Simulation summary

| crystal | symmetry | functional | result |
|---|---|---|---|
| C12H10O2PbS2 | P21/c | r²SCAN+rVV10 | electrons per atom (filled shells, C 2p) 2.8; band centre from the valence band top (filled shells, C 2p) -5.52 eV; electrons per atom (filled shells, O 2p) 4.6; band centre from the valence band top (filled shells, O 2p) -6.09 eV; electrons per atom (filled shells, S 3p) 4.3; band centre from the valence band top (filled shells, S 3p) -2.66 eV |
| C₃H₄N₆O | P2₁/c, monoclinic | r²SCAN+rVV10 | electrons per atom (filled shells, N 2p) 3.0; band centre from the valence band top (filled shells, N 2p) -4.75 eV |
| Sr₃CaNi | Pm3̄m, cubic | r2SCAN | electrons per atom (filled shells, Ni 3d) 9.2; band centre from the Fermi level (filled shells, Ni 3d) -1.30 eV |
| C₁₅H₁₃ClNO₂PSe | P1̄, triclinic | r²SCAN+rVV10 | electrons per atom (filled shells, Cl 3p) 5.1; band centre from the valence band top (filled shells, Cl 3p) -2.55 eV |
| ordered AuGa₀.₅Al₀.₅ | R3m, rhombohedral | r2SCAN | electrons per atom (filled shells, Au 5d) 9.6; band centre from the Fermi level (filled shells, Au 5d) -5.28 eV; electrons per atom (filled shells, Ga 4s) 1.4; band centre from the Fermi level (filled shells, Ga 4s) -6.16 eV; electrons per atom (filled shells, Ga 4p) 2.1; band centre from the Fermi level (filled shells, Ga 4p) -4.22 eV |
| Cu₃NiO(PO₄)₂ | P2₁/c, monoclinic | r²SCAN+U | electrons per atom (filled shells, O 2p) 5.1; band centre from the valence band top (filled shells, O 2p) -3.43 eV |
| Ta₆NiAl₂ | P6̄2m, hexagonal | r2SCAN | electrons per atom (filled shells, Ta 5d) 4.0; band centre from the Fermi level (filled shells, Ta 5d) -2.13 eV; electrons per atom (filled shells, Ni 3d) 8.6; band centre from the Fermi level (filled shells, Ni 3d) -3.17 eV; electrons per atom (filled shells, Al 3p) 2.4; band centre from the Fermi level (filled shells, Al 3p) -2.86 eV |
| LiPuVF₆ | P3̄1c, trigonal | r²SCAN+U | electrons per atom (filled shells, F 2p) 5.6; band centre from the valence band top (filled shells, F 2p) -6.35 eV |
| La4Y15Sc | P4/mmm | r2SCAN | electrons per atom (filled shells, La 5d) 2.6; band centre from the Fermi level (filled shells, La 5d) -1.07 eV; electrons per atom (filled shells, La 4f) 0.1; band centre from the Fermi level (filled shells, La 4f) -0.62 eV; electrons per atom (filled shells, Y 4d) 2.0; band centre from the Fermi level (filled shells, Y 4d) -0.95 eV |
| Zr3InC | Cmcm | r2SCAN | electrons per atom (filled shells, C 2p) 3.3; band centre from the Fermi level (filled shells, C 2p) -3.14 eV |
| zirconium monogermanide (ZrGe) | Fm3̄m, cubic | r2SCAN | electrons per atom (filled shells, Zr 4d) 3.0; band centre from the Fermi level (filled shells, Zr 4d) -2.42 eV; electrons per atom (filled shells, Ge 4s) 1.4; band centre from the Fermi level (filled shells, Ge 4s) -8.69 eV; electrons per atom (filled shells, Ge 4p) 3.0; band centre from the Fermi level (filled shells, Ge 4p) -2.55 eV |
| WNi₄Pt₃ | C2/m, monoclinic | r2SCAN | electrons per atom (filled shells, W 5d) 4.9; band centre from the Fermi level (filled shells, W 5d) -3.72 eV; electrons per atom (filled shells, Ni 3d) 8.8; band centre from the Fermi level (filled shells, Ni 3d) -1.93 eV; electrons per atom (filled shells, Pt 5d) 9.0; band centre from the Fermi level (filled shells, Pt 5d) -3.93 eV |
| CrFeRh₄Ga₂ | P4/mmm, tetragonal | r2SCAN | electrons per atom (filled shells, Cr 3d) 4.9; band centre from the Fermi level (filled shells, Cr 3d) -2.03 eV; electrons per atom (filled shells, Fe 3d) 6.4; band centre from the Fermi level (filled shells, Fe 3d) -4.13 eV; electrons per atom (filled shells, Rh 4d) 8.4; band centre from the Fermi level (filled shells, Rh 4d) -3.09 eV |
| NiMn₃Sn₂(PO₄)₆ | P1, triclinic | r²SCAN+U | electrons per atom (filled shells, Sn 5p) 0.9; band centre from the valence band top (filled shells, Sn 5p) -7.28 eV; electrons per atom (filled shells, P 3p) 1.1; band centre from the valence band top (filled shells, P 3p) -6.53 eV; electrons per atom (filled shells, O 2p) 5.1; band centre from the valence band top (filled shells, O 2p) -4.44 eV |
| Y₃Ag₂Si₄ | C2/m, monoclinic | r2SCAN | electrons per atom (filled shells, Y 4d) 2.2; band centre from the Fermi level (filled shells, Y 4d) -2.52 eV; electrons per atom (filled shells, Ag 4d) 9.7; band centre from the Fermi level (filled shells, Ag 4d) -6.01 eV; electrons per atom (filled shells, Si 3p) 3.2; band centre from the Fermi level (filled shells, Si 3p) -3.26 eV |
| C₁₆H₁₆FNO₃ | P2₁, monoclinic | r²SCAN+rVV10 | electrons per atom (filled shells, N 2p) 3.6; band centre from the valence band top (filled shells, N 2p) -3.70 eV; electrons per atom (filled shells, F 2p) 5.3; band centre from the valence band top (filled shells, F 2p) -6.08 eV |
| Mg₃Pt₄Ga | I4/mmm, tetragonal | r2SCAN | electrons per atom (filled shells, Pt 5d) 9.3; band centre from the Fermi level (filled shells, Pt 5d) -3.61 eV; electrons per atom (filled shells, Ga 4s) 1.3; band centre from the Fermi level (filled shells, Ga 4s) -7.47 eV; electrons per atom (filled shells, Ga 4p) 2.6; band centre from the Fermi level (filled shells, Ga 4p) -4.50 eV |
| In₂AsSe | P4/mmm, tetragonal | r2SCAN | electrons per atom (filled shells, In 5s) 1.2; band centre from the Fermi level (filled shells, In 5s) -5.11 eV; electrons per atom (filled shells, In 5p) 1.5; electrons per atom (filled shells, As 4s) 1.6; band centre from the Fermi level (filled shells, As 4s) -10.66 eV; electrons per atom (filled shells, As 4p) 3.7 |
| CsTl3Se2 | C2/m | r²SCAN+rVV10 | electrons per atom (filled shells, Cs 5p) 5.9; band centre from the valence band top (filled shells, Cs 5p) -8.95 eV; electrons per atom (filled shells, Tl 6s) 1.7; band centre from the valence band top (filled shells, Tl 6s) -5.05 eV; electrons per atom (filled shells, Tl 6p) 1.2; electrons per atom (filled shells, Se 4p) 4.7 |
| SrRhIrSn₂ | P4/nmm, tetragonal | r2SCAN | electrons per atom (filled shells, Rh 4d) 8.6; band centre from the Fermi level (filled shells, Rh 4d) -2.41 eV; electrons per atom (filled shells, Ir 5d) 8.3; band centre from the Fermi level (filled shells, Ir 5d) -2.50 eV; electrons per atom (filled shells, Sn 5s) 1.4; band centre from the Fermi level (filled shells, Sn 5s) -7.92 eV |
| BaSr₄U₃O₁₄ | Cmce, orthorhombic | r2SCAN | electrons per atom (filled shells, O 2p) 4.8; band centre from the valence band top (filled shells, O 2p) -1.83 eV |
| KRhNp₂S₄ | Cmcm, orthorhombic | r2SCAN | electrons per atom (filled shells, K 3p) 6.0; band centre from the Fermi level (filled shells, K 3p) -14.41 eV; electrons per atom (filled shells, Rh 4d) 8.1; band centre from the Fermi level (filled shells, Rh 4d) -2.40 eV; electrons per atom (filled shells, Np 6d) 2.2; electrons per atom (filled shells, Np 5f) 4.1 |
| Rb4PuO4 | C2/m | r²SCAN+rVV10 | electrons per atom (filled shells, O 2p) 4.8; band centre from the Fermi level (filled shells, O 2p) -3.72 eV |
| NH4AgMoSe4 | P1 | r²SCAN+rVV10 | electrons per atom (filled shells, H 1s) 0.4; band centre from the valence band top (filled shells, H 1s) -9.69 eV; electrons per atom (filled shells, Se 4p) 4.5; band centre from the valence band top (filled shells, Se 4p) -2.42 eV |
| CePtSi2 | Cmcm | r2SCAN | electrons per atom (filled shells, Si 3p) 2.8; band centre from the Fermi level (filled shells, Si 3p) -3.69 eV |
| NiP4O11 | P-1 | r²SCAN+U | electrons per atom (filled shells, Ni 3d) 8.1; band centre from the valence band top (filled shells, Ni 3d) -1.85 eV; electrons per atom (filled shells, P 3p) 1.1; band centre from the valence band top (filled shells, P 3p) -6.51 eV; electrons per atom (filled shells, O 2p) 4.9; band centre from the valence band top (filled shells, O 2p) -3.68 eV |
| CeRh₆Si₄ | P6̄m2, hexagonal | r2SCAN | electrons per atom (filled shells, Si 3p) 2.6; band centre from the Fermi level (filled shells, Si 3p) -4.40 eV |
| Ti₃InN | Cmcm, orthorhombic | r2SCAN | electrons per atom (filled shells, N 2p) 4.1; band centre from the Fermi level (filled shells, N 2p) -5.40 eV |
| C₁₁H₉F₃N₄O₂ | P1̄, triclinic | r²SCAN+rVV10 | electrons per atom (filled shells, C 2p) 2.6; band centre from the valence band top (filled shells, C 2p) -5.54 eV; electrons per atom (filled shells, H 1s) 0.6; band centre from the valence band top (filled shells, H 1s) -6.30 eV; electrons per atom (filled shells, O 2p) 4.4; band centre from the valence band top (filled shells, O 2p) -4.11 eV |
| LaPdPtGa | P3̄m1, trigonal | r2SCAN | electrons per atom (filled shells, La 5d) 2.0; band centre from the Fermi level (filled shells, La 5d) -2.79 eV; electrons per atom (filled shells, La 4f) 0.2; band centre from the Fermi level (filled shells, La 4f) -2.40 eV; electrons per atom (filled shells, Pd 4d) 9.3; band centre from the Fermi level (filled shells, Pd 4d) -3.34 eV |
| CsNd₂CuSe₄ | Cmcm, orthorhombic | r²SCAN+rVV10 | electrons per atom (filled shells, Cs 5p) 6.0; band centre from the valence band top (filled shells, Cs 5p) -8.21 eV; electrons per atom (filled shells, Nd 5d) 1.9; electrons per atom (filled shells, Cu 3d) 9.8; band centre from the valence band top (filled shells, Cu 3d) -1.68 eV; electrons per atom (filled shells, Se 4p) 4.8 |
| CuScAs₂O₇ | C2, monoclinic | r2SCAN | electrons per atom (filled shells, Cu 3d) 9.8; band centre from the valence band top (filled shells, Cu 3d) -0.75 eV; electrons per atom (filled shells, Sc 3d) 1.1; band centre from the valence band top (filled shells, Sc 3d) -6.13 eV; electrons per atom (filled shells, As 4s) 0.5; band centre from the valence band top (filled shells, As 4s) -11.89 eV |